Simulation summary

Formula	Case	Method	Remark	log10(k_1/s⁻¹), forward step, T = 200 °C	log10(k_1/s⁻¹), forward step, T = 300 °C	log10(k_1/s⁻¹), forward step, T = 400 °C	Base-10 logarithm of the per-site reverse rate constant in s⁻¹ at 300 °C and unit coverages
NH2NH(a) → NH2N(a) + H(a) on the Ru(0001) facet	-	harmonic transition-state theory on RPBE//rev-vdW-DF2	-	1.5	3.7	5.2	0.9
elementary step star-C4(ads) → CCC(ads) + C(ads) on Rh(111)	star-C4: three bare carbon atoms around a fourth	harmonic transition-state theory on r2SCAN+rVV10//rev-vdW-DF2	the same calculation in rev-vdW-DF2 missed its lab check on barriers; the slab's lower magnetic state isn't used	7.0	8.1	8.9	-0.4
elementary step cyclo[C(CH2CH3)(O)CHCHCHCH]* → (EtCp)* + O* over Ir(111)	-	harmonic transition-state theory on rev-vdW-DF2	this method missed its lab check on barriers	3.9	5.6	6.7	1.2
OBO(a) → BO(a) + O(a) on the Mo(321) facet	-	harmonic transition-state theory on rev-vdW-DF2	this method missed its lab check on barriers	4.7	6.2	7.3	4.4